Calculated properties

When the (11-20) surface of InAlPSb in P3m1 (6.4 Å film) is calculated with PBE, the specific surface energy is 0.32 J/m2.
We ran PBEsol on the (110) surface of TiTaC in Imma (6.5 Å film) and found that its E_vac − E_F is 4.02 eV.
When the (010) VRuO4 surface in Cmmm, No. 65 (t_film = 13.1 Å) is calculated with PBEsol, the specific surface energy is 0.79 J/m2.
We ran PBEsol on a (10-10) slab of Mo2Nb (slab thickness ca. 12 Å, Miller indices {211} in the underlying cubic lattice, W substitution at the outermost Mo positions) and found that its N(E) within ~0.2 eV of E_F is 0.713 states/eV per atom.
We ran PBEsol on a neutral B vacancy (next to 4 P) in B3P2As in I-4m2 (30-atom cell) (remark: doubtful: the moment doesn't fit the electron count, so bands are partly filled on this k-mesh) and found that its calculated largest gap near E_F is 0.598 eV and its calculated ε(lowest unoccupied) − ε(highest occupied) is 0.000 eV.
When the (11-20) Ge3Si surface in P3m1, No. 156 (H-passivated thin film, t = 11.8 Å) is calculated with r²SCAN, the ionization potential is 4.56 eV.
We ran PBEsol on the (11-20) NbTiCN surface in R3m, No. 160 (t_film = 7.7 Å) and found that its N(E) within ~0.2 eV of E_F is 0.463 states/eV per atom.
We ran PBEsol on In2CdSe3S in P1, No. 1 and found that its electron effective mass m* is 0.12 m_e.
When an atomically thin sheet of SrSbSe2F in P4/nmm, No. 129 (number of layers: 1) is calculated with r²SCAN+D3(BJ), the average nearest-neighbor distance is 2.582 Å, the separation of the outermost nuclei along the surface normal is 11.25 Å and the lattice parameter along the a axis is 4.072 Å.
We ran r²SCAN+D3(BJ) on In_Pt in Pt2SnSe6 in P-3m1, No. 164 (12.5% In-doped) and found that its lattice parameter along the a axis is 3.778 Å, its cell length c is 16.64 Å, its ⟨d⟩ from the doped site to its 6 NNs is 2.705 Å and its relative change in volume per atom is 0.477 %.
We ran HSE06 on an atomically thin sheet of Ga2In2TeSe3 and found that its calculated electronic band gap is 2.35 eV.
We ran LDA on Ba4BiSb in I4mm and found that its calculated electronic band gap is 0.00 eV.
When the (10-10) 4H-zinc monoselenide surface (t_film = 3.4 Å) is calculated with HSE06@PBE, the calculated minimum direct band gap is 3.168 eV. As measured, bulk ZnSe (F-43m) has a band gap of 2.69 eV.
We ran EAM (force field) on CoNiCu in I4mm and found that its second-order elastic constant C44 is 104.3 GPa.
When the (010) Ge2N2O surface in Cmc21, No. 36 (t_film = 11.7 Å) is calculated with MS2, the electron affinity is 4.83 eV.
We ran LDA on neutral Vac_Ta in Ta2SrBaO6 in P4/mmm, No. 123 (periodic cell with 30 atoms) and found that its N(E) within ~0.4 eV of E_F is 0.107 states/eV per atom.
We ran r²SCAN+rVV10 on rhombohedral neodymium aluminum oxide and found that its largest atomic spin magnetic moment is 2.697 μ_B.
When the (100) SnMg2SiN4 surface in I-4, No. 82 (t_film = 9.4 Å) is calculated with PBEsol, the specific surface energy is 2.90 J/m2.
We ran r²SCAN on CdAl2S4 in C2 and found that its lattice parameter along the a axis is 7.912 Å, its length of lattice vector b is 10.15 Å, its cell length c is 5.594 Å, its crystal density is 3.080 g/cm³, its average nearest-neighbor distance is 2.297 Å and its average distance from Al to its 4 nearest neighbors is 2.257 Å. Experiment gives CdAl2S4 (thiogallate, I-4) a density of 3.06 g/cm³.
When an atomically thin sheet of Sn2SeS3 in P-3m1, No. 164 (thickness of 3 layers) is calculated with LDA, the electron effective mass m* is 0.36 m_e.
We ran GLLB-SC on a sheet of HfZrS4 in C2/m (3 layers) and found that its calculated electronic band gap is 2.10 eV.
We ran RPBE+D3 on the (001) rock-salt magnesium monosulfide surface (t_film = 5.2 Å) and found that its specific surface energy is 0.61 J/m2.
When GaAl5As5P in Pm is calculated with LDA, the hole effective mass (harmonic mean over directions) is 0.346 m_e.
When the (001) surface of C54 TiSi2 in Fddd (8.5 Å film) is calculated with r²SCAN, the N(E) within ~0.2 eV of E_F is 0.697 states/eV per atom.
When the (11-20) SiTiN2 surface in R-3m, No. 166 (t_film = 5.6 Å) is calculated with LDA (remark: doubtful: it includes the strain energy of another functional's geometry), the specific surface energy is 2.79 J/m2.
When a neutral Sn vacancy in SnGe2SeTe2 in P3m1 (24-atom cell, from the pure elements) is calculated with PBE (remark: doubtful: it includes the strain energy of another functional's geometry), the ΔE_f is 0.33 eV.
We ran PBEsol+D3(BJ) on PbMg2O4 in Fd-3m, No. 227 and found that its electron effective mass m* is 0.10 m_e.
When the (101) copper monoxide surface in P42/mmc, No. 131 (t_film = 10.2 Å) is calculated with PBE, the E_vac − E_F is 5.42 eV. As measured, CuO (C2/c) has a work function of 5.34 eV (photoemission).
We ran PBEsol on MgZn4O5 in I-4 and found that its bulk elastic modulus is 139 GPa.
When a (101) slab of germanium oxide (thickness of about 7 Å, with substitution of the outermost O by Se) is calculated with HSE06, the ionization potential is 5.79 eV.
We ran LDA on a neutral Co vacancy in Fe4Co3Pd in Im-3m (32-atom cell) and found that its average outward breathing displacement of the defect's nearest neighbours is -0.127 Å and its largest displacement of a host atom is 0.127 Å.
We ran AM05 on C_N (site 3 of 3) in Ti4HfN5 in R-3m, No. 166 (20% C-doped) and found that its N(E) within ~0.4 eV of E_F is 0.376 states/eV per atom.